When CuBe4 (space group I4/m) is calculated with r2SCAN meta-GGA, the bulk modulus is 139 GPa.
When BaCd2P2 (space group P-3m1) is calculated with r2SCAN, averaged at 300 K, over all directions, the mean hole mass is 0.42 mₑ.